Task: estimate the r²SCAN-D4//PBE0-D3(BJ) result for the gas-phase reaction SiF3CH3 → CH3F + SiF2 (remark: not checked against measurements).
Answer: molar reaction enthalpy at 298 K 421.8 kJ/mol

Q: What does HSE06 ΔSCF on r²SCAN+rVV10 geometries give for an N atom (in C8H25HfN4; bonded to 2 C and Hf) of reacted Hf(NMe2)4 (turned into C8H25HfN4 (with H from the slab, on O)) on 4H-SiC(0001) surface whose top silicon atoms each carry one chemisorbed OH (surface coverage 1.02 nm⁻²) (remark: not checked against measurements; an idealized termination; other products may be lower)?
A: The N 1s binding energy shift relative to N bonded to 2 C and one Hf in gas-phase TDMAH is -0.65 eV.

Q: What does r²SCAN+rVV10 give for atomic chlorine on the bare RuAl(110) surface (coverage of 1.00 nm⁻²)?
A: The surface distortion energy is 0.10 eV, the E_int between the deformed adsorbate and surface is -3.90 eV, the E_ads,nl (nonlocal dispersion part of the adsorption energy) is -0.16 eV, the ΔZPE of adsorption is 0.03 eV and the maximum harmonic frequency of the adsorbate is 329 1/cm.

Q: What does DFT-r2SCAN give for S at the Rh(111)/TiN(111) coincidence interface with N-terminated TiN (1 solute per 1.00 nm², 16:13 surface unit cell match, twist angle 13.9°, TiN strain -0.4% and -0.4%) (remark: this method missed its lab check; an idealized interface, with no sites tried inside the TiN; the host has moments that may be an artifact)?
A: The change in Griffith work of interfacial separation per solute atom (Rice-Wang, negative if embrittling), solute on the TiN fracture surface is 0.72 eV and the solute-induced change in the work of separation per unit area, with the solute left on the TiN fracture surface is 0.12 J/m2.